Simulation summary

Q: What does DFT-PBE give for neutral Va_Te in ordered MgTe0.5S0.5 (space group P-4m2) (32-atom supercell, referenced to the pure elements)?
A: The defect formation energy is 3.23 eV.

Task: estimate the DFT-PBE result for neutral Va_N (site 3 of 3) in ordered Sc0.875In0.125N (space group C2/m) (32-atom supercell, referenced to the pure elements).
Answer: defect formation energy 2.52 eV

Q: What does DFT-PBE give for neutral Va_Te (site 4 of 4) in a sheet of Bi2Sb2SeSTe4 (20-atom supercell, referenced to the pure elements)?
A: The defect formation energy is 1.22 eV.

Q: What does SevenNet-0 (machine-learned potential) give for neutral Va_Na in α-sodium metaaluminate (+1.2% biaxial strain in the (0001) plane of the ordered structure, 28-atom supercell, referenced to the pure elements)?
A: The defect formation energy is 2.73 eV.

Q: What does MACE-MPA-0 (machine-learned potential) give for a neutral As-on-Ga antisite in GaAs (space group P-3m1) (36-atom cell, As-rich)?
A: The defect formation energy is 0.28 eV.

Task: estimate the optB86b-vdW result for neutral Se_Mo in ordered W0.5Mo0.5Se2 (space group P-6m2) (-1.2% biaxial (0001) strain, 24-atom supercell, elemental reference states) (remark: doubtful: it includes the strain energy of another functional's geometry).
Answer: defect formation energy 5.42 eV

Q: What does DFT (LDA) give for neutral Va_Ta in tantalum zirconium sulfide (TaZrS4) (space group P2/m) (24-atom supercell, referenced to the pure elements) (remark: doubtful: it includes the strain energy of another functional's geometry)?
A: The defect formation energy is 4.63 eV.

Q: What does MACE-MPA-0 (machine-learned potential) give for neutral Va_Si in MnP-type palladium monosilicide (32-atom simulation cell, Si-rich chemical potentials)?
A: The defect formation energy is 0.94 eV.

Task: estimate the DFT-PBEsol result for a neutral N interstitial in MnSe (space group R-3m) (28-atom cell, Mn-rich).
Answer: defect formation energy 1.41 eV

Q: What does DFT (LDA) give for neutral Va_Mo (next to 6 Te) in ordered MoSe0.5Te1.5 (space group P3m1) (24-atom supercell, referenced to the pure elements) (remark: doubtful: it includes the strain energy of another functional's geometry)?
A: The defect formation energy is 2.93 eV.

Task: estimate the DFT-PBEsol result for a neutral O vacancy (site 2 of 4) in Sn2GeSiO8 (space group Cmm2) (24-atom cell, from the pure elements).
Answer: defect formation energy 4.25 eV

Task: estimate the DFT-PBEsol result for neutral Va_Lu (site 1 of 2) in lutetium niobium vanadium oxide (Lu2NbVO8) (space group I-4) (24-atom supercell, referenced to the pure elements) (remark: doubtful).
Answer: defect formation energy 14.58 eV